DFT results

| Compound | Case | Method | Remark | Result |
|---|---|---|---|---|
| alpha-cristobalite SiO2 (101) surface carrying 4.9 × 10¹⁴ single silanols/cm² | band of the O-H stretch of OH bonded to Hf (the highest in wavenumber of 3 such; one mode per cell) at the reacting site before the step Hf-O-H* + Zr(NMe2)4 → Hf-O-Zr(NMe2)3* + HNMe2 (earlier: HfCl4 binds at O-H and loses Cl as HCl, then H2O replaces the grafted group's Cl with OH, releasing HCl (three times)), slab model with a cell area of 1.6 nm² | PBEsol | - | ⟨d⟩ of the stretching bonds 0.964 Å |
| clean Ru(0001) surface | band of the C-H stretch of CH3 bonded to C (the 3rd highest in wavenumber of 3 such; one mode per cell) at the reacting site after the step Cu(acac)2 → Cu(acac)* + acac*, slab model with a cell area of 1.0 nm² | r2SCAN+rVV10 | the product may have lower forms | ⟨d⟩ of the stretching bonds 1.126 Å; Cartesian interatomic force constant along the bond 21.7 eV/Å² |
| β-Si3N4(0001) surface terminated with 6.0 NH2 and 6.0 NH per nm² | band of the symmetric C-H stretch of CH2 bonded to two C (mixed with the C-H stretch of CH2 bonded to two C; one mode per cell) at the reacting site after the step Ru(chd)(CO)3 → Ru(chd)(CO)2* + CO (chd = 1,3-cyclohexadiene), slab model with a cell area of 1.5 nm² | rev-vdW-DF2 | the product may have lower forms | ⟨d⟩ of the stretching bonds 1.109 Å |